Computed values

* Zn₅S₃Te₂ (C2): PBEsol lowest Γ-point phonon frequency excluding acoustic modes (imaginary reported as negative) 72.62 cm^-1
* 2H-VTe₂: r2SCAN+D3(BJ) (remark: doubtful) lowest Γ-point phonon frequency excluding acoustic modes (imaginary reported as negative) 22.22 cm^-1
* AgAuCl₆ (P312), applied [0001]–[1-100] shear of +1.12%: r2SCAN lowest Γ-point phonon frequency excluding acoustic modes (imaginary reported as negative) 46.93 cm^-1
* InGa3PSb3 (Pmm2), on the lattice of InAl3PSb3: r2SCAN lowest Γ-point phonon frequency excluding acoustic modes (imaginary reported as negative) 40.50 cm^-1
* rutile VO2 (P42/mnm): r2SCAN (remark: doubtful) lowest Γ-point phonon frequency excluding acoustic modes (imaginary reported as negative) -292.5 cm^-1
* TiO₂-II (Pbcn), applied [001]–[100] shear of +5.4%: PBEsol lowest Γ-point phonon frequency excluding acoustic modes (imaginary reported as negative) 141.9 cm^-1, average ε_∞ 7.472, n_avg (long-wavelength limit, mean over directions) 2.733 [measured: unstrained TiO2 (phase not stated): refractive index = 2.7 (in the visible); unstrained TiO2 (rutile, P42/mnm): electronic permittivity = 7.37 (weighted mean over directions)]
* Pd₂PtMg (P4/mmm), under biaxial strain of +2% in the (001) plane, other dimensions fixed: optPBE-vdW lowest Γ-point phonon frequency excluding acoustic modes (imaginary reported as negative) 105.8 cm^-1
* Gd3RbNa2S6 (C2/m): PBEsol lowest Γ-point phonon frequency excluding acoustic modes (imaginary reported as negative) 73.72 cm^-1
* Al₂PdCuTa₂ (C2/m): r2SCAN lowest Γ-point phonon frequency excluding acoustic modes (imaginary reported as negative) 88.02 cm^-1
* NaIn2BiI6 (R3): r2SCAN lowest Γ-point phonon frequency excluding acoustic modes (imaginary reported as negative) 28.52 cm^-1
* GaSnTlF₆ (P3): PBEsol lowest Γ-point phonon frequency excluding acoustic modes (imaginary reported as negative) 50.53 cm^-1, average ε_∞ 2.931, n_avg (long-wavelength limit, mean over directions) 1.712, birefringence Δn (n_e − n_o) -0.079
* SiTe₂ (Ibam), under biaxial strain of -1.5% in the (001) plane: LDA lowest Γ-point phonon frequency excluding acoustic modes (imaginary reported as negative) 52.57 cm^-1
* Ac₂CaO₄ (I4/mmm): MACE-MPA-0 (machine-learned potential) lowest Γ-point phonon frequency excluding acoustic modes (imaginary reported as negative) -127.0 cm^-1
* CdMgO₂ (R-3m), under biaxial strain of +2.4% in the (0001) plane: PBEsol lowest Γ-point phonon frequency excluding acoustic modes (imaginary reported as negative) 152.7 cm^-1, mean κ_lat (T = 300 K) 5.636 W/m·K, in-plane (⊥ c) lattice thermal conductivity at room temperature 5.737 W/m·K, lattice thermal conductivity κ_L along c at room temperature 5.435 W/m·K, mean phonon thermal conductivity κ_ph at room temperature, excluding phonon-isotope scattering 5.730 W/m·K
* Al₃ZnLa₂ (R-3m), at the lattice parameters of Sc₂ZnAl₃: PET-MAD-S 1.6 (machine-learned potential) lowest Γ-point phonon frequency excluding acoustic modes (imaginary reported as negative) 128.9 cm^-1
* FrPtF6 (R-3m), +2% biaxial strain in the (0001) plane: PET-MAD-S 1.6 (machine-learned potential) (remark: doubtful: it relaxed to a cell whose proportions differ from the given one's by over 8%) lowest Γ-point phonon frequency excluding acoustic modes (imaginary reported as negative) 57.98 cm^-1